Calculated properties

* elementary step Ru(PF₃)₂* → Ru(PF₃)* + PF₃* on Ru/Si-terminated RuSi(110) in the CsCl structure, precovered with 14.4 Si nm⁻², 0.97 nm² cell: harmonic transition-state theory on r²SCAN+rVV10//rev-vdW-DF2 (remark: the same calculation in rev-vdW-DF2 missed its lab check on clean surfaces' barriers; the surface itself rearranges; the layer rearranges into a higher form than its reference, and a lower one may exist; the barrier may be too high, as the path starts above the reactants' lowest state) log10(kf/s⁻¹) at 200 °C -2.9, log10(kf/s⁻¹) at 300 °C 0.1, log10(kf/s⁻¹) at 400 °C 2.2
* BaZrO₃ perovskite (2 Ta_Zr + 1 Ba vacancy per 8 f.u.), lowest arrangement found, stress-free, space group R-3m: DFT-LDA (remark: not checked against measurements) calculated E_gap 2.97 eV
* α-quartz O₂Si in P3₂21, Al–S complex (Al_Si–S_O), in its lowest form at each charge: r²SCAN (remark: not checked against measurements) acceptor level (-1/0) above Ev 2.20 eV, ∂(ε(0/-1) − E_VBM)/∂P 50 meV/GPa, pressure coefficient of EC − ε(0/-1) 43 meV/GPa
* alpha-Al₂O₃, Li-for-Al substitution, charge -1, spin 1/2, about C1 symmetry, nucleus: O with 3 Al at 1.80 to 1.86 Å and 1 Li at 2.23 Å, 2.69 Å from the atom with the most spin: HSE a_iso(¹⁷O) -3.99 MHz, uniaxial hyperfine constant b of the oxygen-17 nucleus (A∥ = a + 2b) -4.76 MHz, e²qQ/h for ¹⁷O 3.68 MHz, asymmetry parameter η 0.16, net unpaired spin inside the atomic Voronoi polyhedron 0.025 electrons, atomic s spin population ρs (PAW sphere) 0.001 electrons
* AlN, Li–Sc complex (Li_Al–Sc_Al), charge -2, atom: N with 2 Al at 1.80 Å, 1 Sc at 1.96 Å and 1 Li at 2.05 Å, 2.0 Å from the defect: PBEsol ΔSCF on r²SCAN geometries (remark: such values missed their lab check) N 1s BE shift vs. pristine crystal -2.23 eV
* adsorbate-free (111) surface of CoSi₂ with Si/Co/Si as its top three atomic layers, Cl atom (bonded to Si of the surface; one of 2 alike) of reacted NbCl5 (split into Cl3Nb (on Co and Si) and 2 × Cl (on Si)), coverage 0.91 per nm²: RPBE ΔSCF on r²SCAN+rVV10 geometries (remark: its lab check passed, but had no case like this; other products may be lower) Cl 2p3/2 BE (vs. EF, one-point calibration to experiment) 198.26 eV
* SiHCl₃* → SiHCl₂* + Cl* elementary reaction on Si-terminated NiSi₂ ((111) facet) with an Cl precoverage of 8.7 per nm², 1.15 nm² cell: optB88-vdW//rev-vdW-DF2 (remark: the same calculation in rev-vdW-DF2 missed its lab check on clean surfaces' barriers; the surface itself rearranges; the barrier may be too high, as the path starts above the reactants' lowest state; the layer rearranges into a higher form than its reference, and a lower one may exist) barrier height from the adsorbed reactant to the transition state 2.92 eV
* the reaction Ru(Me-amd)2(CO)2* → Ru(CH3NC(CH3)NCH2)(Me-amd)(CO)2* + H* on Al-terminated RuAl(100) precovered with 1.9 Me-amd per nm², 1.61 nm² cell, Me-amd: N,N'-dimethylacetamidinate: RPBE//rev-vdW-DF2 (remark: any barrier to entering the layer is left out) ETS relative to the gas-phase reactant 2.73 eV
* MoSi₂ in I4/mmm, substrate-free layer, 0.59 nm thick, parallel to the (101) plane, 6 atomic layers, both faces Si-terminated and cut 0.99 Å above the next Mo layer, with 7.4 N atoms/nm² adsorbed in an ordered layer on the top face, 300 K, current along [010], by projection on atomic spheres: r²SCAN (remark: partly reconstructed from the ideal cut; magnetic here, unlike the bulk, perhaps spuriously; functionals differ widely on its moments) fraction of the ballistic conductance carried by layer 6 from the top (Si) 9.1 %
* InP, Rh-for-In substitution, net spin 2 μB at charge 0 and 3 μB at charge -1: HSE (remark: the spin is unsure; from an extrapolated curve; such barriers missed their lab check, and real ones can be far lower) classical activation energy for hole capture at charge -1, from the CC diagram 0.52 eV
* Hf in P6₃/mmc, one carbon atom captured by a single vacancy, C next to 6 Hf, including the vacancy's formation, C taken from diamond: PBEsol on rescaled r²SCAN geometries (remark: not checked against measurements; a site further from the vacancy may bind it more) solution energy without ZPE correction 0.62 eV
* monoclinic HfO₂ in P2₁/c, Si–Zr complex (Si_Hf–Zr_Hf), charge +1, spin 1/2, about C1 symmetry, nucleus: Hf with 7 O at 2.02 to 2.27 Å, 2.15 Å from the atom with the most spin: r²SCAN on HSE06 geometries net unpaired spin inside the atomic Voronoi polyhedron -0.003 electrons
* O₆Pb₂TiZr in R3m, Li-for-Pb substitution, on the 3a site with 9 O neighbours at a mean 2.77 Å: r²SCAN (remark: this charge state isn't settled) nearest-neighbour distance dNN of Li (neighbour: O), charge +1 1.97 angstrom, off-centre displacement of the Li atom at charge +1 0.54 angstrom
* 4H-SiC (P63mc) doped with 7.6×10²⁰ cm⁻³ S (1.56% of the C sublattice), periodic array of neutral dopants, site beside 4 Si (hexagonal), at the undoped r2SCAN lattice, site symmetry m, no spin-orbit coupling: HSE06 on r²SCAN geometries (remark: not checked against measurements; another form is close in energy, and other methods may prefer it) doping-induced valence band edge shift (aligned at the host cores) -0.028 eV, remaining spectral weight at the top of the valence band 97 %, S character at the top of the valence band 1.3 %, CBM shift upon doping, with host-core alignment -0.044 eV, spectral weight retained by the conduction band edge 75 %, S character of the CBM 1.7 %
* the reaction Ir(cod)(Cp)* + O* → Ir(cyclo[CH2CH2CHCHCH2CHCHCH])(Cp)* + OH* on Ir(100), cod: 1,5-cyclooctadiene: harmonic transition-state theory on rev-vdW-DF2 (remark: this method missed its lab check on barriers; an adsorbate's ring lies on the surface, and has nearly left its metal) log10 of the reverse rate constant in s⁻¹ at 300 °C, per site at unit coverages -27.5
* initially bare Rh(111), after adsorbing 16.1 O per nm², removal of one surface atom as RhO2(g), 0.75 nm² cell: rev-vdW-DF2//r²SCAN+rVV10 (remark: not checked against measurements; an upper bound; its electronic state is in doubt; r2SCAN+rVV10's magnetism here may be an artefact) minimum removal energy over the sites sampled, any ligands coming from the surface 3.69 eV